First-principles data

Q: What does HISS give for RuPtO₄ in Cmmm, No. 65 (under biaxial strain of -1.2% in the (001) plane)?
A: The energy relative to the unstrained cell is 4.865 meV/atom and the mean in-plane stress, positive in tension is -6.377 GPa.

Q: What does PBEsol give for Cu₂ScAlSe₄ in I-42m, No. 121?
A: The electron effective mass is 0.93 m_e.

Task: estimate the PET-OMat-S (machine-learned potential) result for Na₂ZnSnS₄ in I-42m, No. 121.
Answer: volume 25.6 Å³/atom

Q: What does rSCAN give for Li5NBr2 in Immm?
A: The volume is 17.1 Å³/atom.

Q: What does PBEsol give for LuH2Se2Cl in P21/m?
A: The electron effective mass is 0.60 m_e.

Task: estimate the r2SCAN-L result for Mg2Hg2STe3 in Pmm2.
Answer: volume 31.9 Å³/atom

Q: What does LDA give for Mg₄Zn₂S₄TeSe in Cm, No. 8 (+4.5% [001]/[010] shear strain)?
A: The energy relative to the unstrained cell is 2.348 meV/atom and the shear stress is 0.733 GPa.

Q: What does PBEsol give for Sr₂SnPbO₆ in Cm, No. 8?
A: The static dielectric constant is 12.3.

Q: What does r²SCAN give for Mg₃Au₂Cu in Cmmm, No. 65?
A: The lowest optical phonon at the zone centre (negative if imaginary) is 38.45 cm⁻¹.

Q: What does MACE-MPA-0 (machine-learned potential) give for LuIr₄Au in F-43m, No. 216?
A: The longitudinal speed of sound in a polycrystal is 3.913 km/s, the transverse speed of sound in a polycrystal is 1.762 km/s and the elastic Debye temperature is 230.2 K.

Task: estimate the r2SCANh result for GaScGe2O7 in C2.
Answer: calculated smallest direct gap 5.143 eV

Q: What does PET-MAD-S 1.6 (machine-learned potential) give for CaLu₂SbN in P4/mmm, No. 123?
A: The bulk modulus is 80 GPa.

Q: What does PBEsol+D3 give for GaAl₂As₃ in P3m1, No. 156 (under biaxial strain of +1.6% in the (11-20) plane)?
A: The volume is 23.3 Å³/atom.

Task: estimate the rev-vdW-DF2 result for Sn₃Se₄Te₂ in P-3m1, No. 164.
Answer: lowest optical phonon at the zone centre (negative if imaginary) 19.00 cm⁻¹

Q: What does r²SCAN give for Mo3Cr in Immm?
A: The volume is 14.7 Å³/atom.

Task: estimate the r²SCAN result for Pd₅CdAs in P4/mmm, No. 123 (at the lattice parameters of Pd₅InAs).
Answer: density of states within about 0.2 eV of the Fermi level 0.306 states/eV per atom